First-principles data

r2SCAN+rVV10 predicts that Mg1 S4 Sb2 (space group C2/m, no. 12) has a computed direct gap E_g^dir of 1.99 eV. HSE06 hybrid DFT predicts that Bi2OF4 (space group P-1) has a computed energy gap of 5.6 eV. Measurements on O4 Se1 Te1 (Cc) find a density of 4.927 g/cm³ (X-ray diffraction). HSE06+D3 gives O4 Se1 Te1 (space group P4_2/n, no. 86) a computed direct gap E_g^dir of 4.03 eV, a mass density of 4.99 g cm⁻³ and a formation energy with respect to competing phases of 21 meV/atom. r2SCAN+U predicts that Nb1 O5 W1 (space group C2/c, no. 15) has a cell volume per atom of 12 Å3/atom. r2SCAN meta-GGA predicts that P1 Se1 Sn2 (space group R-3m, no. 166) has a smallest eigenvalue of the plasma frequency tensor of 5.60 eV, an intermediate-to-maximum principal plasma frequency ratio of 1, an integrated solar absorptance A_sol of an optically flat surface of 37 %, a luminous transmittance in daylight (10 nm film) of 8 %, a plasmonic figure of merit −ε′/ε″ at 633 nm of 0.00 and a 633 nm reflectivity of 64 %. r2SCAN, static, by perturbation theory predicts that Br4 Cl3 Nb3 Te1 (space group P3m1, no. 156) has a static SHG d_max (parallel polarizations) of 109.26 pm/V and a powder-averaged static SHG coefficient of 44.57 pm/V. r2SCAN meta-GGA predicts that alpha-cesium monoantimonide (space group P2_12_12_1, no. 19) (temperature: 300) has a largest eigenvalue of κ_lat (r2SCAN, phonon BTE, T = 300 K) of 0.36 W/(m K), a direction-averaged phonon thermal conductivity of the isotopically pure crystal at room temperature from the Boltzmann transport equation with r2SCAN of 0.25 W/(m K), a 4ph scattering rate Γ_4ph normalised by the total rate for heat-carrying modes at room temperature (BTE with r2SCAN force constants) of 17.0 %, a MFP below which phonons contribute 50% of κ_lat at room temperature (r²SCAN, BTE) of 4.8 nm, an aa component of the lattice thermal conductivity tensor at room temperature (BTE with r2SCAN force constants) of 0.19 W/(m K) and a lattice thermal cond. κ_latt ∥ b (T = 300 K, r2SCAN, Boltzmann eq.) of 0.36 W/(m K). r2SCAN+U gives Mo3 O14 V2 (space group P2/c, no. 13) a cell volume per atom of 14 Å3/atom. G0W0 from r2SCAN predicts that Cd1 In2 Mg1 (space group F-43m, no. 216) has a G0W0 electron lifetime at 2 eV of 10.5 fs, a G₀W₀ IMFP for 2 eV electrons of 16.1 nm, a G₀W₀ IMFP for 5 eV electrons of 3.4 nm, a G0W0 quasiparticle lifetime of holes 2 eV below the Fermi level of 8.7 fs and a hole λ_inel (2 eV, G₀W₀) of 10.7 nm. DD-r2SCANH with spin-orbit coupling predicts that Ge1 O7 Sr3 Ti1 (space group I4mm, no. 107) has a computed energy gap of 4.3 eV. r2SCAN meta-GGA gives the (211) surface of Pd2AgHg (space group P4/mmm) a surface formation energy of 1.2 J m-2. r2SCAN+U gives Mg1 Mn1 O3 Sr1 (space group Imm2, no. 44) a computed energy gap of 2.0 eV. r2SCAN meta-GGA predicts that Mo2O3N (space group P21) has a modulus of rigidity of 113 GPa and a modulus of elasticity of 297 GPa. r2SCAN meta-GGA predicts that Mg2VN2 (space group P-3m1) has a formation enthalpy of -0.9 eV atom⁻¹. r2SCAN meta-GGA predicts that Ge2 O6 Pd1 (space group P-31m, no. 162) has a formation enthalpy of -1.3 eV atom⁻¹. GGA-PBEsol gives N3 Ti3 V1 (space group Cm, no. 8) a mass density of 5.48 g cm⁻³, a formation energy with respect to competing phases of 55 meV/atom and a N(E_F) of 0.48 per eV per atom. HSE06 hybrid DFT gives half-Heusler LiMgAs a cell volume per atom of 20 Å3/atom. r2SCAN meta-GGA gives Cu3 Si2 Ti1 (space group P4/nmm, no. 129) (spin-orbit: if heavy) a smallest principal value of the phonon-limited resistivity tensor at room temperature of 11.94 μΩ·cm, a ratio of the resistivity along the least conductive direction to that along the most conductive of 2.21, an electrical resistivity due to phonon scattering at 77 K in the Ziman approximation, using r2SCAN with any correction for spin-orbit interaction of 1.52 μΩ·cm, a (1/ρ)(dρ/dT) of the phonon-limited resistivity at room temperature in r2SCAN with any SOC correction of 0.397 % per K, a r2SCAN Drude scattering time τ of electrons at room temperature, including any SOC correction of 18.6 fs and a r2SCAN plasma energy including any spin-orbit correction of 4.25 eV. perturbation theory (r2SCAN) predicts that stannite-type Cu2CdSiTe4 (temperature: 300, bands: hse06, carriers: holes, doping: 19) has a clamped-ion permittivity ε_∞ used for AMSET transport calculations of 10.8. G0W0 from r2SCAN gives Bi1 Li2 Mg1 (space group Fm-3m, no. 225) a G0W0 electron lifetime at 2 eV of 6.6 fs, a G₀W₀ IMFP for 2 eV electrons of 6.7 nm, a G₀W₀ IMFP for 5 eV electrons of 1.8 nm, a G0W0 quasiparticle lifetime of holes 2 eV below the Fermi level of 12.2 fs and a hole λ_inel (2 eV, G₀W₀) of 8.2 nm. r2SCAN0 gives Cs2Ge4O9 (space group P212121) a high-frequency dielectric constant of 2.71, a wavenumber of the lowest optical phonon at the Γ point of -44 cm⁻¹ and a highest Γ-point phonon frequency including LO–TO splitting of 983 cm⁻¹. r2SCAN+rVV10 gives O1 S1 Sc2 (space group P6_3/mmc, no. 194) a magnetization M of 0.0 μB per atom. r2SCAN+rVV10 gives Bi1 Sb3 Zn2 (space group P4_1, no. 76) (temperature: 300) a κ_L along c at room temperature (r2SCAN-BTE) of 3.56 W/(m K). HSE06 hybrid DFT gives NbOF (space group P63mc) a computed energy gap of 1.9 eV.